DFT results

The initial uptake of MoCl5 after the inhibitor pyridine (100 Pa; a layer with a one-molecule gap in each cell wherever it stays) on bare Mo(110) versus amorphous SiO2 with 4.1 OH per nm² (precursor at 10 Pa) was studied in transition-state theory on optB88-vdW//r²SCAN+rVV10 (no better than guessing on published processes) (remark: r2SCAN+rVV10 missed its lab check on sticking probabilities; first steps on ideal surfaces, not a film's selectivity; one patch of a glass that a learned potential made; the slab has a lower form; this approach missed its lab check on selectivity; uptake on Mo(110) may be too high; uptake on SiO2 may be too low), where its log10 of the uptake rate on Mo(110) over that on SiO2 (250 °C) equals 0.0 and its log10 of the uptake rate on Mo(110) over that on SiO2 (400 °C) equals 0.3.
Within DFT (PBEsol), wurtzite GaN with Lu on 8.33% of the cation sites ((0001) film at -1% biaxial strain, one quasi-random Ga44Lu4N48 cell) (remark: not checked against measurements) is found to have a lattice constant a of 3.193 Å and a lattice constant c of 5.248 Å.
A Zn atom (bonded to 4 O; 2.50 Å from the defect) at interstitial H (charge -1; as H on metal; nearest metals Zn at 1.7 Å, In at 1.7 Å, Zn at 2.5 Å, In at 3.1 Å and In at 3.3 Å) in amorphous In-Ga-Zn oxide (In:Ga:Zn = 5:1:3) was studied in r2SCAN meta-GGA (remark: such values missed their lab check; a learned potential made the glass; usually not the lowest form at this charge), where its quadrupole coupling C_Q of ⁶⁷Zn equals 13.9 MHz and its field-gradient asymmetry η equals 0.46.
A cobalt substitutional on nitrogen (Co(N)) in V₂N [P-31m, No. 162] (lowest-energy inequivalent site, rich limits bounded by the elemental phases or spontaneous vacancy formation, competing compounds not considered) was studied in optB86b-vdW on r²SCAN geometries (remark: not checked against measurements), where its solution energy (V-rich, Co from bulk Co) equals 2.12 eV and its solution energy (N-rich, Co from bulk Co) equals 5.40 eV.
Within r²SCAN ΔSCF on r²SCAN+rVV10 geometries, a C atom (bonded to 3 H and C) of intact adsorbed BuSH on uncovered (111) face of CoSi₂ with a terminal silicon–cobalt–silicon trilayer (0.91 nm⁻² coverage) (remark: its lab check passed, but had no case like this; the hole is probably overscreened in this small cell) is found to have a core-level C 1s binding energy (from the Fermi level, calibrated to one measured line) of 284.75 eV.
Ta-N scission by OH⁻ at an oxidized Ta nitride surface (aqueous, cluster model TaO(OH)₂-NHTaO(OH)₂) (explicit solvation by 3 extra waters, 1 molar etchant, hydrolytic mechanism) was studied in B3LYP-D4/C-PCM (remark: this method missed its lab check; the metal has fewer neighbors than in many solids, so may react far more easily than its film; the metal may hold too few waters; ωB97M-V's barriers on metals are below measured ones; forms with a further bridge, which can be much lower, were left out), where its Gibbs energy rise at 25 °C (between the two points that set ωB97M-V's barrier) equals 30.1 kJ/mol.
Sc-doped polar orthorhombic Hf₀.₅Zr₀.₅O₂ (Pca2₁) with Sc on 12.5% of cation sites and charge-compensating vacancies on 3.12% of O sites ((111)-oriented film at -2% biaxial strain, single Hf₁₄Zr₁₄Sc₄O₆₂ special quasirandom structure) was studied in DFT (PBEsol) (remark: not checked against measurements; the polar phase is strongly distorted), where its mean static permittivity (at fixed strain) equals 34.2, its static permittivity normal to the film (at fixed strain) equals 36.0, its mean optical permittivity equals 5.25, its static permittivity along the long axis a (at fixed strain) equals 22.8, its static permittivity along b (at fixed strain) equals 28.2 and its static permittivity along the polar axis c (at fixed strain) equals 51.6.
YNi₂Ge₂ [I4/mmm, No. 139] was studied in r2SCAN meta-GGA, where its lattice constant a equals 4.0383 Å and its lattice constant c equals 9.7522 Å. In experiments on YNi2Ge2 (I4/mmm), a = 4.043, c = 9.763 Å (CeAl2Ga2 type).
Within r²SCAN+rVV10, a C atom (in a molecule with no bond to the surface; bonded to H, C and N; one of 2 alike) of intact adsorbed imidazole on a-SiO₂ (4.1 OH/nm²) (0.69 nm⁻² coverage) (remark: one small patch, and a learned potential made the glass; the surface is metastable, as it has a lower form) is found to have a bond length C-H of 1.08 Å, a bond length C-C of 1.37 Å, a bond length C-N of 1.38 Å and a height above the adsorbate-free surface's top heavy atom of -0.2 Å.
Within LAK with a full core hole on r²SCAN geometries, an O atom (neighbours Zn at 1.89 Å (which has 4 O), Zn at 1.90 Å (4 O), Zn at 1.93 Å (4 O)) in amorphous In-Zn mixed oxide with a molar In-to-Zn ratio of 1:3 (defect-free quenched configuration #3, spectral broadening 1 eV, measured ZnO peak used as the energy calibration standard) (remark: such values missed their lab check; a learned potential made the glass) is found to have an onset of the O K-edge absorption (where the cross-section reaches 0.25 Mb) of 531.37 eV, a centroid of the O K-edge absorption (over 528 to 548 eV) of 538.37 eV, a peak energy of the O K-edge absorption (1st of 4 peaks) of 533.9 eV, a peak energy of the O K-edge absorption (2nd of 4 peaks) of 535.2 eV, a peak energy of the O K-edge absorption (3rd of 4 peaks) of 542.4 eV and a peak energy of the O K-edge absorption (4th of 4 peaks) of 546.8 eV.
gaseous GeCl4(py) (name: tetrachloro(pyridine)germanium) was studied in ωB97X-D3(BJ), where its largest Cl-Ge-N angle equals 177 degrees.
Within HISS, a substitutional fluorine impurity (F_O) in amorphous In-Ga-Zn-O of composition In:Ga:Zn = 3:1:1 (averaged over sites, Fermi level at EC, chemical potentials from ½F₂ and ½O₂) (remark: a learned potential made the glass; not checked against measurements; the sites that gave a value needn't be typical; some sites trap no further electrons; some of its traps are shallow in r2SCAN, and may ionise in a larger cell) is found to have a formation energy (charge -1) of 0.51 eV.
Cl substituting for S in an isolated 2H-WS₂ monolayer biaxially stretched by 4% was studied in rev-vdW-DF2 (remark: depends on the cell's size; a lower bound, as the guest's own compounds aren't counted; not checked against measurements), where its formation energy when neutral (W-rich, with Cl from Cl2 gas) equals 0.03 eV and its formation energy when neutral (S-rich, with Cl from Cl2 gas) equals 1.21 eV.
An N atom (bonded to 2 C and Ti, and to Zn of the surface) of intact adsorbed Ti(NMe2)4 on bare a-InGaZnO₄ surface (0.86 nm⁻² coverage) was studied in PBEsol ΔSCF on r²SCAN+rVV10 geometries (remark: not checked against measurements; one small patch, and a learned potential made the glass; at best metastable, as a reacted form is lower), where its core-level N 1s binding-energy shift (relative to N bonded to 2 C and Ti in gaseous Ti(NMe2)4) equals 1.35 eV.
Within ωB97M-V//ωB97X-D3(BJ), electron-impact ion-pair formation from gas-phase SiF₃O giving SiOF₂⁺ and F⁻ (remark: not checked against measurements) is found to have a thermochemical threshold energy at 0 K of 12.40 eV.
the gas-phase dissociative electron attachment e⁻ + Zn(dmae)2 → Zn(dmae)⁻ (rearranged) + dmae (dmae: 2-dimethylaminoethoxo) was studied in r²SCAN-D4//ωB97X-D3(BJ) (remark: not checked against measurements), where its thermochemical threshold energy at 0 K equals 2.70 eV.